At the r2SCAN+rVV10 level, a free-standing (001) slab of monoclinic (P21/c) HfO2 with 6 cation layers (2×1 cell, bare, doped with 2 N for O and 1 O vacancy per 53 Å² cell, dopants in the outermost cation layer) (remark: this method missed its lab check) shows a segregation energy from the film's middle (negative if favorable) of -0.746 eV per N.